DFT results

RuRhCo6 (Pmm2), +3.6% [010]/[001] shear strain / PBEsol / mean NN distance: 2.415 Å / shortest Ru–X distance (X in the first shell): 2.501 Å / distance from Ru to its farthest first-shell neighbor: 2.581 Å
Li2TiWO6 (R3), ε = +2.4% along [0001], all other strain components zero / PBE / mean NN distance: 1.892 Å / shortest O–X distance (X in the first shell): 1.839 Å / distance from O to its farthest first-shell neighbor: 2.274 Å
TiMo2WTe8 (Pmm2), +3% biaxial strain in the (010) plane, other dimensions held / rev-vdW-DF2 / mean NN distance: 2.762 Å / shortest W–X distance (X in the first shell): 2.760 Å / distance from W to its farthest first-shell neighbor: 2.760 Å
La2AgCuSi2 (P-6m2), ε = +1.6% along [0001], all other strain components zero / PBEsol / mean NN distance: 2.699 Å / shortest Si–X distance (X in the first shell): 2.450 Å / distance from Si to its farthest first-shell neighbor: 2.450 Å
HfMoSi (F-43m), constrained to the HfCoSi lattice / PBE / mean NN distance: 2.504 Å / average distance from the Mo site to its 8 nearest neighbors: 2.504 Å
C, sheet, +2.4% biaxial strain in its plane / PBEsol / mean NN distance: 1.455 Å / out-of-plane distance between the outermost atoms: 0.000 Å / shortest C–X distance (X in the first shell): 1.455 Å / distance from C to its farthest first-shell neighbor: 1.455 Å
ordered Mg0.25Cd0.75Te (P3m1), ε = +3% along [11-20], all other strain components zero / PBE / mean NN distance: 2.862 Å / shortest Cd–X distance (X in the first shell): 2.871 Å / distance from Cd to its farthest first-shell neighbor: 2.891 Å
CaHfO3 (Pm-3m), constrained to the CaTiO3 lattice / r²SCAN / mean NN distance: 2.086 Å / average distance from the Hf site to its 6 nearest neighbors: 1.926 Å
ZrO2 (Pca21), -3% biaxial strain in the (001) plane, other dimensions held / PBEsol / mean NN distance: 2.033 Å / shortest Zr–X distance (X in the first shell): 2.003 Å / distance from Zr to its farthest first-shell neighbor: 2.189 Å
KLaHfPbO6 (F-43m), constrained to the KLaHfTiO6 lattice / PBEsol / mean NN distance: 2.136 Å / average distance from the Pb site to its 6 nearest neighbors: 2.026 Å
Na2TeO3 (Pma2), ε = +1.5% along [100], all other strain components zero / PBEsol / mean NN distance: 2.045 Å / shortest Na–X distance (X in the first shell): 2.318 Å / distance from Na to its farthest first-shell neighbor: 2.530 Å
HfZrNb2O8 (P-4m2), +2% biaxial strain in the (001) plane, other dimensions held / PBE / mean NN distance: 2.073 Å / shortest Zr–X distance (X in the first shell): 2.089 Å / distance from Zr to its farthest first-shell neighbor: 2.089 Å
SrCuGaP2 (I-4m2), constrained to the BaCuGaP2 lattice / PBEsol / mean NN distance: 2.621 Å / average distance from the Sr site to its 8 nearest neighbors: 3.279 Å
PbGeCSe (R3m), constrained to the PbSnCSe lattice / rev-vdW-DF2 / mean NN distance: 2.460 Å / average distance from the Ge site to its 3 nearest neighbors: 2.147 Å
Ta5MoN6 (P-6m2), +2.4% (0001) biaxial strain, out-of-plane dimension fixed / r²SCAN / mean NN distance: 2.250 Å / shortest Mo–X distance (X in the first shell): 2.239 Å / distance from Mo to its farthest first-shell neighbor: 2.239 Å
AgLiTa2O6 (R3), constrained to the NaLiTa2O6 lattice / PBE / mean NN distance: 2.008 Å / average distance from the Ag site to its 6 nearest neighbors: 2.545 Å